At the transition-state theory on r2SCAN+rVV10 (no better than guessing on published processes) level, the initial uptake of (1-ethyl-1,4-cyclohexadiene)(ethylbenzene)ruthenium after the inhibitor butanal (100 Pa; a full layer wherever it stays) on clean Ru(0001) compared with amorphous SiO2 with an OH density of 4.1 nm⁻² (at 10 Pa precursor) (remark: this method missed its lab check on sticking probabilities; first steps on ideal surfaces, not a film's selectivity; one patch of a glass that a learned potential made; the limits are for a further step that takes 1 s or no time; the reference surface relaxed to a lower form; the slab has a lower form; this approach missed its lab check on selectivity; uptake on Ru(0001) is rough; uptake on SiO2 is rough) shows a log10 uptake-rate ratio, Ru(0001) over SiO2, at 150 °C (lower bound) of -19.5, a log10 uptake-rate ratio, Ru(0001) over SiO2, at 250 °C (lower bound) of -16.3, a log10 uptake-rate ratio, Ru(0001) over SiO2, at 350 °C (lower bound) of -13.6, an upper bound on log10 of the uptake-rate ratio, Ru(0001) to SiO2, at 150 °C of -15.1, an upper bound on log10 of the uptake-rate ratio, Ru(0001) to SiO2, at 250 °C of -9.1 and an upper bound on log10 of the uptake-rate ratio, Ru(0001) to SiO2, at 350 °C of -6.0. According to r2SCAN-D4/SMD//B3LYP-D4 with no outer waters and a literature proton hydration energy, the aqueous equilibrium [MnCl3(H2O)2]⁻ ⇌ [MnCl3(OH)]²⁻ + H2O + H⁺ (remark: the same calculation in ωB97M-V/SMD missed its lab check; the method's mean absolute error on like measurements is 4.0 log units) has an acidity constant pK_a at 25 °C of 11.7. According to DFT-r2SCAN, a freestanding 1.19 nm thick membrane with (111) surface orientation, made of metallic silver (Ag) (space group Fm-3m) (5 monolayers, 300 K, transport along [1-21]) (remark: not checked against measurements) has a conductance per unit width in the ballistic limit of 13.3 G₀/nm, a ballistic Landauer conductance per cross-sectional area G/A of 0.871 ×10¹⁵ S/m², a specific ballistic conductance (G/A) divided by its bulk value of 1.00 and a (σ/τ)/(σ/τ)_bulk at equal constant τ of 0.976. According to DFT-HSE06, Br on O's site in alpha-quartz SiO2 (space group P3221) (net spin 1 μB at charge 0 and 0 μB at charge -1) (remark: such values missed their lab check) has a Franck–Condon relaxation energy in charge state 0 after a vertical transition from charge state -1 of 2.59 eV, a Huang–Rhys factor on the q = 0 potential energy surface, starting from the q = -1 structure of 110, an energy of the effective phonon mode at charge 0, 1D configuration coordinate for the 0/-1 transition of 22 meV, a Franck–Condon relaxation energy in charge state -1 after a vertical transition from charge state 0 of 1.87 eV, a Huang–Rhys factor on the q = -1 potential energy surface, starting from the q = 0 structure of 62 and an energy of the effective phonon mode at charge -1, 1D configuration coordinate for the 0/-1 transition of 26 meV. At the r2SCAN+rVV10 on rev-vdW-DF2 geometries level, an ordered monolayer of the phosphonic acid C8H19O3P (R-PO(OH)2 → RPO3H* + ½ H2, R = octyl) on clean Cu(100) (remark: not checked against measurements; a small difference, which magnifies errors) shows an incremental reaction energy per added molecule (3.94 → 4.51 nm⁻², negative if exothermic) of -3.9 eV. At the DFT-r2SCAN level, an O atom (bonded to 2 In and 1 Zn; to 2 In and 2 Zn without the defect; 2.53 Å from the defect) at an O vacancy (charge +2; the missing O was bonded to 2 In and 2 Zn; nearest metals In at 2.2 Å, Zn at 2.5 Å, Zn at 2.5 Å, In at 2.7 Å and In at 3.2 Å) in amorphous In-Zn oxide (In:Zn = 1:3) (remark: not checked against measurements; a learned potential made the glass; without the cell's charged background, about 0.2 eV higher per unit of positive charge; with the core hole its sign may differ) shows an O 1s binding energy shift without final-state effects, relative to the O average in the defect-free film of -0.02 eV and an O 1s binding energy shift without final-state effects, relative to the same atom in the absence of the defect of 0.32 eV. According to DFT-PBEsol, Sn_Al at the 60° 1/2⟨110⟩ dislocation in aluminium (Al) (space group Fm-3m) (b = 1/2⟨110⟩, ξ ∥ ⟨110⟩, (111) glide plane, defect repeated periodically every 8.5 Å along the line) (remark: the same calculation in r2SCAN missed its lab check) has a segregation energy to the dislocation, sign chosen so that positive means attraction of 0.41 eV. At the r2SCAN on HSE06 geometries level, a substitutional germanium dopant complexed with a chromium interstitial in diamond cubic elemental silicon (charge +1, spin 5/2, about C2v symmetry, nucleus: Si with 4 Si at 2.33 to 2.35 Å, 4.82 Å from the atom with the most spin, mean of 2 alike) (remark: the isotropic part lacks core polarization) shows a Fermi-contact hyperfine coupling a for silicon-29 of -4.07 MHz and an axial spin-dipolar term b of the ²⁹Si A-tensor (A∥ = a_iso + 2b) of -0.31 MHz. At the PBEsol + harmonic transition-state theory on rescaled r2SCAN geometries and vibrations level, nitrogen hopping between interstitial positions in trinickel silicide (Ni3Si) (space group Pm-3m) (in 1 bar NH3 + 1 bar H2, dilute limit assumed, compound phases excluded) (remark: not checked against measurements; reaching this path from the most stable site may cost more) shows a log10 P (permeability in atoms/m/s, T = 100 °C) of -29.0, a log10 P (permeability in atoms/m/s, T = 400 °C) of -5.5 and a log10 P (permeability in atoms/m/s, T = 800 °C) of 5.6. At the r2SCAN+rVV10 level, (La, Ce)-codoped HfO2 in the antipolar Pbca structure (12.5% and 6.25% cation substitution, respectively, with compensating vacancies at 3.12% of O sites) (zero external stress, random alloy modelled by one Hf26La4Ce2O62 SQS) (remark: not checked against measurements; the polar phase is strongly distorted) shows an energy relative to the polar o-phase (Pca2_1) of 5.7 meV per formula unit. According to HSE06-D3(BJ)//r2SCAN+rVV10, the reaction Al(HCOO)2* + F* + HCOOH(g) → Al(HCOO)3* + HF(g) at a top Al atom (originally bonded to 5 F) on α-AlF3(01-12), five-coordinated site (in-plane supercell area: 1.92 nm2) (remark: not checked against measurements; a state may be metastable) has a reaction energy for uptake of the ligand of 1.21 eV. According to ωB97M-V//ωB97X-D3(BJ), the gas-phase dissociation AlHMe2⁻ → AlHMe⁻ + CH3 (remark: not checked against measurements; the ion is at best metastable) has a dissociation energy D_0 of 2.55 eV.